TaMo3S6Se2 (space group Imm2), +2% uniaxial strain along [100], other dimensions held
functional: GFN1-xTB (tight binding)
density of states within about 0.4 eV of the Fermi level: 0.355 states/eV per atom

AgGaO2 (space group R-3m), on the lattice of AgInO2
functional: vdW-DF-cx
lowest optical phonon at the zone centre (negative if imaginary): 76.14 cm⁻¹

orthorhombic Li₂TaNbO₆ (space group No. 25)
functional: LAK
remark: doubtful: it includes the strain energy of another functional's geometry
formation energy: -2.8 eV per atom

tetragonal YGaAl₂N₄ (space group No. 111), -1% uniaxial strain along [001]
functional: DFT (PBEsol)
lattice constant a: 4.619 Å
lattice constant c: 4.632 Å
density: 4.514 g/cm³
mean distance to the nearest neighbour: 1.969 Å
shortest distance from Ga to its first shell of neighbours: 1.996 Å
longest distance from Ga to its first shell of neighbours: 1.996 Å